Simulation summary

We ran DFT-PBE on BaZrSb₆ (C2/m, no. 12) (-1.2% biaxial strain parallel to (001)) and found that its longest Sb–X distance (X = first-shell neighbor) is 3.067 Å and its strain perpendicular to the (001) plane is 1.387 %. When Li₂CrSe₂ (P4̄m2, no. 115) is calculated with DFT (r2SCAN) (remark: without LO-TO splitting), the top zone-centre optical mode is 405 cm^-1. When Ag₂InSn (P6̄m2, no. 187) (uniaxially strained by -1.5% along [0001]) is calculated with PET-MAD-S 1.6 (machine-learned potential), the volume per atom is 21.3 Å³/atom. We ran MACE-MPA-0 (machine-learned potential) on HgPbSTe (R3m) (remark: doubtful: it relaxed to a cell whose proportions differ from the given one's by over 8%) and found that its volume per atom is 35.8 Å³/atom.